Computed values

Task: estimate the PBE+D3(BJ) result for VMoSe3Te [No. 156] (in the unit cell of WMoSe3Te).
Answer: density of states within about 0.4 eV of the Fermi level 0.338 states/eV per atom, spin polarisation near the Fermi level -24.81 % and largest spin moment on one atom 0.886 μB

Task: estimate the DFT-PBE result for Ga2Al3Sb2As3 [R3m].
Answer: density 4.369 g/cm³, mean distance to the nearest neighbour 2.536 Å, lattice constant a 4.199 Å, lattice constant c 51.42 Å and mean distance from the Sb site to its 4 nearest neighbours 2.638 Å

Q: What does DFT-PBEsol give for MnFeB2 [P21/m] (+1% biaxial strain in the (001) plane)?
A: The lattice constant a is 4.063 Å, the lattice constant b is 2.979 Å, the lattice constant c is 5.287 Å, the density is 6.872 g/cm³, the mean distance to the nearest neighbour is 1.968 Å and the shortest distance from B to its first shell of neighbours is 1.806 Å.

Q: What does DFT (LDA) give for HfCoSi [No. 216] (-0.75% isotropic strain within the (110) plane)?
A: The density of states within about 0.2 eV of the Fermi level is 1.678 states/eV per atom, the mean Fermi velocity is 1.622 10⁵ m/s, the spin polarisation near the Fermi level is -11.46 % and the largest spin moment on one atom is 0.287 μB.